1. PaWO4 (space group I-4m2, tetragonal): r²SCAN+U average partial charge on protactinium by Bader partitioning 2.95 e, average partial charge on tungsten by Bader partitioning 2.08 e, average partial charge on oxygen by Bader partitioning -1.26 e
2. MgZn3 (space group Pmmn): DFT-r2SCAN 3d orbital population per Zn atom (occupied states) 10, occupied Zn 3d band center relative to the Fermi level -7.86 eV
3. HfTi5C3 (space group C2/m, monoclinic): DFT-r2SCAN absorptive part of the interband relative permittivity at 0.5 eV 23, absorptive part of the interband relative permittivity at 0.75 eV 22, absorptive part of the interband relative permittivity at 1 eV 24, absorptive part of the interband relative permittivity at 1.25 eV 20, absorptive part of the interband relative permittivity at 1.5 eV 15, absorptive part of the interband relative permittivity at 2 eV 13
4. LiBaCeTe3 (space group Cmcm): r²SCAN+rVV10 principal EFG component Vzz at the Li site -0.034 ×10²¹ V/m², η of the EFG at Li 0.30, modulus of the lithium nuclear quadrupole coupling e²Qq/h 0.033 MHz, highest zero-field quadrupole resonance frequency of the Li nuclei 0.017 MHz, principal EFG component Vzz at the Ba site -3.50 ×10²¹ V/m², η of the EFG at Ba 0.39